First-principles data

At the PBE level, GdScO3 (P3m1) shows a frequency of the lowest Γ-point optical mode (negative values denote imaginary frequencies) of 130.8 cm-1.
According to HSEsol, Mg3ZnO4 (Pm-3m) (+2.25% shear strain between [001] and [110]) has a theoretical band gap of 4.09 eV.